First-principles data

otherwise hydrogen-saturated 2×1 silicon (001) surface, band of the Si-Si stretch of SiH3 bonded to Si (mixed with the motion of the slab's own bonds; one mode per cell) at the reacting site after the step Si2H6(g) → SiH3* + SiH3* (at neighbouring atoms of two dimers in one row (bare Si and bare Ge)), lateral cell size 2.4 nm² / DFT (PBEsol) (remark: not checked against measurements; the product may have lower forms; less sure, as it couples to atoms that were held) / per-cell infrared absorption intensity for light polarized normal to the surface 0.2 km/mol
amorphous SiO2 bearing 4.1 OH groups per square nanometer, surface O atom (bonded to Si, and to Hf of the adsorbate; 0.6 Å below the adsorbate-free surface's top heavy atom; one of 2 alike) beside the adsorbed product of the step O-H* + O-Hf(NEt2)3* → (O)2Hf(NEt2)2* + HNEt2 (earlier: Hf(NEt2)4 binds at O-H and loses NEt2 as HNEt2), adsorbed at an areal density of 0.69/nm² / r2SCAN on r2SCAN+rVV10 geometries (remark: one small patch, and a learned potential made the glass; the surface is metastable, as it has a lower form; the product may have lower forms) / Q_Bader of O (ground state) -1.47 e / Bader charge on core-ionised O, counting the hole's positive charge -0.83 e / full span of initial-state O 1s XPS shifts within the set of like atoms (highest − lowest) 0.15 eV
monoclinic HfO2, Na replacing Hf, overall spin moment 1 μB when the defect charge is 0, 0 μB when it is -1, metastable arrangement when it is 0 / HISS (remark: the host also self-traps holes; such barriers missed their lab check, and real ones can be far lower) / Marcus-theory energy barrier to hole capture, initial charge -1 0.00 eV
Mo adatom on bare InP(110) / r2SCAN+rVV10 (remark: this method missed its lab check on metal adatoms; functionals disagree on its spin; one such structure, met by chance) / atomic adsorption energy with respect to the isolated atom, once incorporated into or reconstructing the surface -3.448 eV
CHC* → C2* + H* on Ni(111) / harmonic transition-state theory on r2SCAN+rVV10//rev-vdW-DF2 (remark: the same calculation in rev-vdW-DF2 missed its lab check on barriers) / base-10 logarithm of the forward reaction rate constant in s⁻¹ at 200 °C 1.2 / base-10 logarithm of the forward reaction rate constant in s⁻¹ at 300 °C 3.3 / base-10 logarithm of the forward reaction rate constant in s⁻¹ at 400 °C 4.8 / 300 °C reverse rate constant per site at unit coverages, log10(k/s⁻¹) 6.3
cyclo[C(CH(CH2)(CH3))CHCHC(CH3)CHCH] adsorbate on the (10-15) surface of ruthenium / rev-vdW-DF2 (remark: this method missed its lab check) / E_f (vs. CH4(g), H2(g)) 5.97 eV
GaN (P6_3mc), (0001) extrinsic stacking fault / PBEsol on r2SCAN geometries (remark: not checked against measurements) / fault energy per unit area 66.1 mJ/m²
*C2H2 + *O → *CHC + *OH on Cu(111) / harmonic transition-state theory on optB88-vdW//rev-vdW-DF2 (remark: the same calculation in rev-vdW-DF2 missed its lab check on barriers) / base-10 logarithm of the per-site forward rate constant in s⁻¹ at 200 °C and unit coverages 2.5 / base-10 logarithm of the per-site forward rate constant in s⁻¹ at 300 °C and unit coverages 4.5 / base-10 logarithm of the per-site forward rate constant in s⁻¹ at 400 °C and unit coverages 5.9 / 300 °C reverse rate constant per site at unit coverages, log10(k/s⁻¹) 4.1
amorphous In-Ga-Zn oxide (In:Ga:Zn = 1:3:2), O atom (bonded to 2 In, 1 Ga and 1 Zn at 1.85 to 2.41 Å), defect-free, quenched sample 5 / r2SCAN with semicore states (remark: such values missed their lab check; a learned potential made the glass) / C_Q(¹⁷O) 2.63 MHz
fluorinated β-Ga2O3(010) with 11.6 F/nm², reaction Ga(OH)* + F* + H2O(g) → Ga(OH)2* + HF(g) at a top Ga atom (originally bonded to 3 F and 2 O), lateral cell area of 1.37 nm² / RPBE//r2SCAN+rVV10 (remark: not checked against measurements; the surface is metastable, as it has a lower form) / energy change on ligand uptake 0.02 eV
Pb2P3O10 (Cm), at the r2SCAN equilibrium geometry, lattice constants ordered c < a < b / r2SCAN + spin-orbit coupling + Boltzmann transport with a constant mean free path (remark: not checked against measurements) / [ρ(B) − ρ(0)]/ρ(0) (orbital, B ⊥ J, mean of three axes, Bλ = 100 T nm) 1.2 % / [ρ(B) − ρ(0)]/ρ(0) (orbital, B ⊥ J, mean of three axes, Bλ = 1000 T nm) 34 % / longitudinal orbital magnetoresistance Δρ/ρ at Bℓ = 100 T nm, averaged over three axes 0.44 % / longitudinal orbital magnetoresistance Δρ/ρ at Bℓ = 1000 T nm, averaged over three axes 14 %
adsorbed layer of P atoms on Rh(211), simulation cell of 1.07 nm² in the surface plane / r2SCAN+rVV10//rev-vdW-DF2 (remark: the surface itself rearranges; at best metastable in rev-vdW-DF2; may be far too high, as forms that rebuild the surface were set aside; the slab's lower magnetic state isn't used) / average formation energy per adsorbed species at 20.6 per square nanometre, relative to PH3 and H2 in the gas phase -0.91 eV
amorphous In-Ga-Zn-O (In:Ga:Zn = 2:1:1), Zn atom (bonded to 4 O; to 5 O without the defect; 2.02 Å from the defect) at an O vacancy (charge 0; the missing O was bonded to 1 In, 1 Ga and 1 Zn; nearest metals Ga at 1.4 Å, In at 1.8 Å, Zn at 2.0 Å, In at 3.6 Å and In at 3.8 Å) / HSE06 on r2SCAN geometries (remark: such values missed their lab check; a learned potential made the glass; the sign means little, as η is near 1) / electric quadrupole interaction constant C_Q(⁶⁷Zn) -17.5 MHz
a free-standing (010) film of 3 cation layers cut from polar orthorhombic (Pca21) Hf0.5Zr0.5O2, polar axis c, Hf and Zr in alternate planes, bare / one-shot HSE06 on r2SCAN+rVV10 orbitals and geometries (remark: this method missed its lab check; it may have no barrier to the lower form; only metastable; the k-mesh can miss a band edge) / ionisation potential from the bulk valence band maximum at the higher-vacuum-level face 8.65 eV / IP (bulk VBM, lower-vacuum-level side) 8.51 eV
amorphous InGaZnO4, Ga atom (neighbours O at 1.85, 1.85, 1.87 and 1.87 Å; nearest metal Ga at 3.03 Å; 3.84 Å from the defect) at interstitial H (charge +1; as a hydroxyl; nearest metals Zn at 2.2 Å, Zn at 2.4 Å, In at 2.5 Å, Ga at 2.7 Å and Ga at 2.8 Å) / LAK on r2SCAN geometries (remark: such values missed their lab check; a learned potential made the glass) / ⁷¹Ga C_Q 14.4 MHz / η_Q 0.78
amorphous In-Ga-Zn oxide (In:Ga:Zn = 3:1:1), O atom (bonded to 1 In, 1 Ga and 2 Zn; 2.57 Å from the defect) at an O vacancy holding one H (charge -1; as H on metal; the missing O was bonded to 2 In and 1 Zn; nearest metals In at 1.6 Å, In at 2.1 Å, In at 2.2 Å, Zn at 2.6 Å and Zn at 3.1 Å) / DFT (r2SCAN) (remark: such values missed their lab check; a learned potential made the glass; it may ionize in a larger cell; metals trap two of the electrons, and in HSE06 such forms are almost never as stable as charge +1) / C_Q(¹⁷O) -3.39 MHz / η_Q 0.59